Within DFT-HSE06, CoPdNi₄ (space group C2/m) (-1.5% uniaxial deformation along [100]) is found to have a theoretical bandgap of 0.00 eV. PuB₁₂ (space group Fm3̄m) (+1% uniaxial deformation along [001]) was studied in DFT-HSE06, where its theoretical bandgap equals 0.00 eV. KAuS₂ (space group Cmcm) was studied in DFT (LDA), where its theoretical bandgap equals 0.76 eV. Within DFT-PBEsol, KYIn₂Cl₆ (space group R3) (70% unlike-species pairs, R3 ordering) (remark: doubtful: it relaxed to a cell whose proportions differ from the given one's by over 8%) is found to have a theoretical bandgap of 3.32 eV. Within MN15, YSCl (space group Pmmn) is found to have a theoretical bandgap of 5.43 eV. Cd₂Mg₄S₅Se (space group P3m1) was studied in GLLB-SC, where its theoretical bandgap equals 2.66 eV. Within HISS, Co2Pt2Ni3Al7 (space group P4/mmm) (on the lattice of Ir2Pt2Ni3Al7) is found to have a theoretical bandgap of 0.00 eV. FeRh3Al2 (space group P4/mmm) was studied in PBEsol+DMFT, where its theoretical bandgap equals 0.00 eV. Within PBEsol+SOC, GdSc₂ZnN (space group P4/mmm) is found to have a theoretical bandgap of 0.00 eV. Ca₂NiPtO₆ (space group P3̄m1) was studied in PBEsol+DMFT, where its theoretical bandgap equals 0.73 eV. InB₂N₂Sb (space group P3m1) was studied in N12-SX, where its theoretical bandgap equals 0.00 eV. Within PBEsol+DMFT, MnFe₃ (space group P6₃/mmc) is found to have a theoretical bandgap of 0.00 eV.